Calculated properties

VTiO₃ (R3c) (lattice fixed to that of TiAlO₃) was studied in r2SCAN, where its magnetic moment per atom equals 0.3 Bohr magnetons per atom.